Calculated properties

At the r2SCAN+rVV10 level, Al2SiTe (I-42d) shows a lattice contribution to the thermal conductivity along a at room temperature (Boltzmann transport, r2SCAN functional) of 16.66 W/(m K), a lattice thermal conductivity along the b axis at room temperature (BTE, r2SCAN) of 16.66 W/(m K), a κ_ph ∥ c (300 K, BTE, r2SCAN) of 14.95 W/(m K), a κ-weighted median phonon MFP (r2SCAN, BTE, 300 K) of 195.4 nm, a direction-averaged phonon thermal conductivity of the isotopically pure crystal at room temperature from the Boltzmann transport equation with r2SCAN of 16.90 W/(m K) and a four-phonon contribution to the total scattering rate of heat-carrying phonons at room temperature (BTE, r2SCAN) of 8.0 %.